According to r2SCAN, Na5AgAs2S8 in Pm, no. 6 has a shortest bond length from Na to its first coordination sphere of 2.676 angstrom and a maximum first-shell bond length around sodium of 2.797 angstrom.